| compound | symmetry | case | method | remark | enthalpy of formation [eV atom⁻¹] |
|---|---|---|---|---|---|
| CrIr3 | Pmmn | - | HSE06 hybrid DFT | doubtful: it includes the strain energy of another functional's geometry | 0.11 |
| Na2PdH4 | I4/mmm | - | MACE-MPA-0 (machine-learned potential) | - | -0.32 |
| half-Heusler ScNiSb | F-43m | - | LAK | doubtful: it includes the strain energy of another functional's geometry | -0.85 |
| Mn5Co | P-62m | - | PET-OMat-S (machine-learned potential) | - | -0.04 |
| MgHg2Zn2Te5 | R3m | - | AM05 | doubtful: it includes the strain energy of another functional's geometry | -0.31 |
| PbHfO3 | Ima2 | - | SevenNet-l3i5 (machine-learned potential) | - | -2.51 |
| Zr3IrNi2Zn3 | P-62m | - | r2SCAN meta-GGA | - | -0.50 |
| KBr3 | P-1 | - | DFT (PBEsol) | - | -1.07 |
| K2CdGeSe2S2 | C2 | - | PBEsol+D3(BJ) | doubtful: it includes the strain energy of another functional's geometry | -0.93 |
| Rh3Co4Ti | Pmm2 | - | MS0 | doubtful: it includes the strain energy of another functional's geometry | -0.16 |
| InGa3Te2Se2 | Cm | 2D sheet, 1 ML | SevenNet-l3i5+D3(BJ) (machine-learned potential) | - | -0.32 |
| Sc3Zn2In | P4/mmm | - | r2SCAN meta-GGA | - | -0.47 |
| SrSbS2I | P2_1/m | - | HSE06 hybrid DFT | doubtful: it includes the strain energy of another functional's geometry | -1.17 |
| Mg2Pb3GeSn2Se8 | C2/m | - | r2SCAN meta-GGA | - | -0.67 |
| HfTiNbSi6 | Imm2 | - | DFT-LDA | doubtful: it includes the strain energy of another functional's geometry | -0.46 |
| HfZrTaTeSe5 | Cm | - | r2SCAN+D3(BJ) | - | -1.22 |
| quaternary Heusler MnRhCoSn | F-43m | - | PET-OMat-S (machine-learned potential) | - | -0.25 |
| Ca2Pd3Sn2 | R3m | - | DFT (PBEsol) | - | -0.72 |
| RuRhTe4 | P2_1/c | - | DFT-LDA | doubtful: it includes the strain energy of another functional's geometry | -0.40 |
| Ba3La3AsP2Se3 | Cm | - | rev-vdW-DF2 | doubtful: it includes the strain energy of another functional's geometry | -1.78 |
| CaPt3PdB | P6/mmm | - | HSE06 hybrid DFT | - | -0.77 |
| TiPd4Al3 | R-3m | - | HSE06 hybrid DFT | doubtful: it includes the strain energy of another functional's geometry | -0.95 |
| Zr2TiSnTe8 | P2/m | sheet, 1 layer | HSE06+D3(BJ) | doubtful: it includes the strain energy of another functional's geometry | -0.51 |
| V3SbRh12 | Im-3m | - | PET-OMAD-S (machine-learned potential) | - | -0.37 |
| Pt10CuAg | Cm | - | PET-MAD-S 1.6 (machine-learned potential) | doubtful | -0.02 |
| Si5Ge4Sn | C2 | - | PET-MAD-S 1.6 (machine-learned potential) | - | 0.04 |
| LiTaO2 | P6_3/mmc | - | HSE06 hybrid DFT | doubtful: it includes the strain energy of another functional's geometry | -2.50 |
| MgSiPAs | I2_12_12_1 | - | DFT-LDA | doubtful: it includes the strain energy of another functional's geometry | -0.36 |
| K4LiCuAsSb | Cm | - | PBEsol+D3 | - | -0.40 |
| La4GeP2Se | P-1 | - | PET-MAD-S 1.6 (machine-learned potential) | - | -1.73 |
| Rb4ICl7 | Amm2 | - | HSE06 hybrid DFT | - | -1.32 |
| MgYCuP2 | P3m1 | - | HSE06 hybrid DFT | - | -1.07 |